Task: estimate the HSE06 ΔSCF on r²SCAN+rVV10 geometries result for a surface O atom (bonded to 3 La, and to Hf of the adsorbate; 0.9 Å below the adsorbate-free surface's top heavy atom) beside the adsorbed product of the step O-H* + HfCl4 → O-HfCl3* + HCl on hydroxylated hexagonal La₂O₃(0001) surface at a coverage of 10.0 OH nm⁻² (at a coverage of 0.83/nm²) (remark: its lab check passed, but had no case like this; one of several forms of this termination; the surface is metastable, as it has a lower form; the product may have lower forms; a little less sure, as it converged slowly).
Answer: O 1s core ionization energy (relative to the vacuum level of the surface with no adsorbate, calibrated using one experimental peak) 533.08 eV